| formula | system | functional | remark | result |
|---|---|---|---|---|
| MgTe0.0625S0.9375/ZnSe0.375S0.625 heterojunction, strained to GaAs (001) | - | HSE06 with spin–orbit coupling | - | electron barrier from the first layer into the second -0.416 eV; hole barrier from the first layer into the second -0.570 eV; theoretical first layer's gap 3.631 eV; theoretical second layer's gap 2.644 eV |
| Sr0.5Pb0.5Hf0.25Sn0.75O3/SrSn0.25Hf0.75O3 heterojunction, strained to NdScO3 (001) | - | a dielectric-dependent hybrid with spin–orbit coupling | - | hole barrier from the first layer into the second 1.117 eV; theoretical first layer's gap 4.319 eV; theoretical second layer's gap 6.802 eV |
| tetragonal CuMnAs (100)/fluorite-type NiSi2 (111) | - | r²SCAN+rVV10 | - | work of separation 2.31 J/m²; shortest distance across 2.33 Å; contact potential -0.55 eV |
| C substituting for Ge or Si at the NiSi0.5Ge0.5(010)/Si0.5Ge0.5(001) interface | 1.62×10¹⁴ per cm² | r2SCAN | another sort of site lies lower; an idealized interface; this method failed its lab check | energy relative to the main interface site (in place of Ge, in the interior of Si0.5Ge0.5) 0.83 eV; energy relative to the main interface site (in place of Si, in the interior of Si0.5Ge0.5) 0.82 eV; energy relative to the main interface site (in place of Ge, in the seventh atomic layer of Si0.5Ge0.5) 0.83 eV; energy relative to the main interface site (in place of Si, in the third atomic layer of Si0.5Ge0.5) 0.63 eV; energy relative to the main interface site (in place of Si, in the second atomic layer of Si0.5Ge0.5) 0.69 eV; energy relative to the main interface site (in place of Ge, in the first atomic layer of Si0.5Ge0.5) 0.69 eV |
| orthorhombic Ag2SeO4 (001)/wurtz-stannite Cu2MgSiS4 (110) | - | r²SCAN+rVV10 | - | work of separation 0.91 J/m²; shortest distance across 1.98 Å; interface dipole 0.27 eV |
| Ir(111) on CaWO4(112) (scheelite structure) | - | r²SCAN+rVV10 | this method failed a lab check: a work of adhesion's change between two substrates | work of separation 0.79 J/m²; work of adhesion (at most twice the metal's surface energy) 0.79 J/m²; contact angle 137 degrees |
| GdSi2/Si (001) stack, with interfacial Ti | - | r²SCAN with HSE06 band edges | this method failed its lab check; 4f levels left out | electron barrier 0.42 eV; hole barrier 0.70 eV |
| solid solution of aluminum in nickel at a temperature of 650 K | - | r2SCAN | - | free energy of segregation to grain boundaries -0.144 eV; segregation energy at the deepest site -0.189 eV; volume added per dissolved atom 1.795 Å³ |
| 1L-MoS2/Pt3Sn (111) interface | - | r²SCAN+rVV10 | - | unrelaxed work of separation 1.031 J/m²; spacing 2.535 Å; work function of the contact 5.264 eV; change of vacuum level on adding the sheet -0.385 eV |
| In0.5625Al0.4375As0.1875P0.75Sb0.0625/Ge on GaAs(110) | - | HSE06 with spin–orbit coupling | - | hole barrier from the first layer into the second -0.836 eV; theoretical first layer's gap 1.606 eV; theoretical second layer's gap 0.711 eV |
| C49-TiSi2 on Si(110), with segregated Sn | - | r²SCAN with HSE06 band edges | this method failed its lab check | electron barrier 0.30 eV; hole barrier 0.81 eV |
| CdTi–ZrO2 interface | - | r2SCAN | a learned potential made the glass; this method failed a lab check: effective work function on HfO₂ | effective work function 3.732 eV |
| hexagonal Zr (10-10)/monoclinic GdNbO4 (010) | - | r²SCAN+rVV10 | - | shortest distance across 2.10 Å; interface dipole -0.14 eV |
| trigonal ZrTe2 (0001)/cubic CdS (111)A stack | - | r²SCAN+rVV10 with HSE06 band edges | this method failed a lab check: a barrier's change between two metals on one substrate | electron barrier 1.67 eV; hole barrier 0.44 eV |
| tetragonal Ti5Te4 (100)/orthorhombic MgTe2O5 (001) stack | - | r²SCAN+rVV10 with HSE06 band edges | this method failed a lab check: a barrier's change between two metals on one substrate | electron barrier 0.99 eV; hole barrier 2.28 eV |
| PtS2 on PtTeS | - | r²SCAN+rVV10 with HSE06 band edges | this method failed a lab check: barrier for holes | hole barrier from the lower sheet into the upper 0.469 eV |
| HfRh3/3C-SiC (001) stack | - | r2SCAN | - | interface energy 1.50 J/m² |
| Hg0.3125Zn0.5Mg0.1875Se/Mg0.875Cd0.125Se heterojunction, strained to InP (110) | - | HSE06 with spin–orbit coupling | - | electron barrier from the first layer into the second 1.004 eV; hole barrier from the first layer into the second 0.695 eV; theoretical first layer's gap 1.456 eV; theoretical second layer's gap 3.155 eV |
| Cmcm LaRh(010) on Fm-3m Cs2ZrCl6(110) | - | r²SCAN+rVV10 with HSE06 band edges | this method failed a lab check: a barrier's change between two metals on one substrate | electron barrier 0.40 eV; hole barrier 4.53 eV |
| W (110)–B-terminated TiB2 (0001) (aluminium diboride type) interface | - | r²SCAN+rVV10 | - | work of separation 6.39 J/m²; work of adhesion (at most twice the metal's surface energy) 6.39 J/m²; contact angle 51 degrees; spacing 1.77 Å |
| TaAl3/3C-SiC (001) stack | - | r2SCAN | - | interface energy 2.34 J/m² |
| cubic AuZn (110)/M'-GdTaO4 (010) | - | r²SCAN+rVV10 | - | shortest distance across 2.06 Å; interface dipole 0.87 eV |
| carbon replacing silicon at the interface of C54 TiSi2(311) on Si(111) | 1.3×10¹⁴ per cm² | HSE06 | another sort of site lies lower; a lone dopant may differ; an idealized interface; the same calculation in r2SCAN failed its lab check | electron barrier 0.46 eV; hole barrier 0.69 eV |
| largely disordered LaRu–Al2O3 interface, interfacial oxygen 4.5 nm⁻² | - | r2SCAN | a learned potential made the glass | work function of the parted electrode 2.963 eV |